Calculated properties

gallium nitride (GaN), fluorine dopant on a nitrogen site adjacent to a lithium dopant on a gallium site (F_N–Li_Ga), charge 0, Cs symmetry, local vibrational mode: the 6th highest of 6, in a phonon gap by r²SCAN (remark: its lab check passed, but had no case like this) => harmonic vibrational frequency 364 cm^-1, harmonic wavenumber ν̃ of the ⁶Li-labeled defect (⁶Li replacing ⁷Li) 385 cm^-1
hydroxylated (101) face of α-cristobalite SiO2 with 4.9 OH nm⁻² present as single silanols, band of the bend of OH bonded to Si (the highest in wavenumber of 3 such; one mode per cell) at the reacting site before the step Hf-O-H* + TiCl4 → Hf-O-TiCl3* + HCl (earlier: HfCl4 binds at O-H and loses Cl as HCl, then H2O replaces the grafted group's Cl with OH, releasing HCl (three times)), 1.6 nm² per periodic cell by rev-vdW-DF2 (remark: such values missed their lab check in r2SCAN+rVV10) => harmonic frequency 1074 cm^-1
Ir(111) covered by a quarter monolayer of fcc-hollow O in a (2×2) structure, band of the C-C stretch of CH bonded to two C and Ir (mixed with the bend of CH bonded to two C and Ir; the higher in wavenumber of 2 such; one mode per cell) at the reacting site after the step RuCp2 → Ru(C5H5)* + C5H5*, 1.0 nm² per periodic cell by PBEsol (remark: such values missed their lab check in r2SCAN+rVV10; the product may have lower forms) => harmonic frequency 1370 cm^-1
hexagonal lanthana in P-3m1, no. 164, aluminum dopant on a lanthanum site adjacent to a silicon dopant on a lanthanum site (Al_La–Si_La), charge -1, C1 symmetry, local vibrational mode: the 2nd highest of 7, mainly a stretch of O-Si by PBEsol at r2SCAN's lattice (remark: its lab check passed, but had no case like this; the structure may be metastable in r2SCAN) => harmonic vibrational frequency 664 cm^-1
gallium arsenide (GaAs), carbon interstitial defect (C_i), charge +1, C2v symmetry, local vibrational mode: the 2nd highest of 2 by RPBE at r2SCAN's lattice => harmonic frequency calculated in the 64-atom host supercell with one k-point 763 cm^-1
rhombohedral LaAlO3 in R-3c, N on O's site next to Sr on La's site, charge +2, C1 symmetry, local vibrational mode: the 2nd highest of 3 found about its light atoms, mainly a stretch of O-N by PBEsol at r2SCAN's lattice (remark: its lab check passed, but had no case like this) => harmonic vibrational frequency 871 cm^-1
hydroxylated (0001) surface of α-Al2O3 at a bridging OH coverage of 15.3 nm⁻², band of the bend of OH bonded to two Al (mixed with the rock of CH3 bonded to Si; the lower in wavenumber of 2 such; 6 modes per cell) at the reacting site before the step O-SiMe3* + TiCl4 → O-TiCl3* + SiMe3Cl (earlier: SiMe3(NMe2) binds at O-H and loses NMe2 as HNMe2), 1.4 nm² per periodic cell by PBEsol (remark: such values missed their lab check in r2SCAN+rVV10) => harmonic freq. (intensity-weighted avg.) 841 cm^-1
β-Si3N4(0001) with 6.0 NH2 and 6.0 NH per nm², band of the scissor of NH2 bonded to Ru and Si (one mode per cell) at the reacting site after the step Ru(dmbd)(CO)3 → Ru(dmbd)(CO)2* + CO (dmbd = 2,3-dimethylbutadiene), 1.5 nm² cell by rev-vdW-DF2 (remark: such values missed their lab check in r2SCAN+rVV10; the product may have lower forms) => harmonic frequency 1546 cm^-1
ferroelectric orthorhombic hafnia, hydrogen interstitial defect adjacent to an oxygen self-interstitial (H_i–O_i), charge -1, at a 3-fold site of O, C1 symmetry, local vibrational mode: the 2nd highest of 3, a bend or wag of H across its bond to O by HSE06 at r2SCAN's lattice => harmonic vibrational frequency 1118 cm^-1
wurtzite ZnO in P63mc, Si on Zn's site next to Sn on Zn's site, charge +2, Cs symmetry, local vibrational mode: the 2nd highest of 6 by PBEsol at r2SCAN's lattice (remark: its lab check passed, but had no case like this) => harmonic vibrational frequency 825 cm^-1
aluminum nitride (AlN), oxygen dopant on a nitrogen site adjacent to a silicon dopant on an aluminum site (O_N–Si_Al), charge 0, Cs symmetry, local vibrational mode: the highest of 2, mostly of atoms other than the defect's O and Si, in a phonon gap by RPBE at r2SCAN's lattice (remark: its lab check passed, but had no case like this) => harmonic vibrational frequency 602 cm^-1
clean (0001) surface of cobalt, band of the bend of NH bonded to C and two Co (mixed with the bend of CH bonded to two C; C-C stretch of CH bonded to two C; the 2nd highest in wavenumber of 3 such; one mode per cell) at the reacting site after the step aniline → NHPh* + H* (aniline dissociates at a bond to H), 0.8 nm² per periodic cell by PBEsol (remark: such values missed their lab check in r2SCAN+rVV10; the product may have lower forms) => harmonic frequency 746 cm^-1
germanium (Ge), substitutional aluminum dopant adjacent to an oxygen interstitial defect (Al_Ge–O_i), at the measured lattice, charge -1, Cs symmetry, local vibrational mode: the 3rd highest of 4, mainly a stretch of Ge-Al by r²SCAN (remark: less sure, as it changed much with one k-point) => harmonic vibrational frequency 392 cm^-1
bare Ru(0001), band of the bend of CH bonded to two C and Ru (mixed with the C-C stretch of CH bonded to two C and Ru; the 4th highest in wavenumber of 7 such; 6 modes per cell) at the reacting site after the step RuCp2 → Ru(C5H5)* + C5H5*, 1.0 nm² cell by r2SCAN+rVV10 (remark: such values missed their lab check in r2SCAN+rVV10; the product may have lower forms) => harmonic freq. (intensity-weighted avg.) 1052 cm^-1, vibrational wavenumber in the harmonic approximation with hydrogen exchanged for deuterium 774 cm^-1
otherwise H-covered Si(111), band of the bend of SiH bonded to three Si (4 modes per cell) beside the reacting site before the step B2H6(g) → BH3* + BH3(g) (at two neighbouring top atoms (bare Si and bare Si)), 1.2 nm² cell by r2SCAN+rVV10 => harmonic freq. (intensity-weighted avg.) 629 cm^-1, vibrational wavenumber in the harmonic approximation with hydrogen exchanged for deuterium 469 cm^-1
InGaZnO4 (amorphous, surface OH: 6.9 nm⁻²), band of the symmetric Ga-O stretch of OH bonded to Ga and W (mixed with the bend of OH bonded to Ga and W; one mode per cell) at the reacting site after the step O-WF5* + H2O → O-WF4(OH)* + HF (earlier: WF6 binds at O-H and loses F as HF), 1.2 nm² per periodic cell by r2SCAN+rVV10 (remark: such values missed their lab check in r2SCAN+rVV10; one small patch, and a learned potential made the glass; the product may have lower forms) => harmonic frequency 627 cm^-1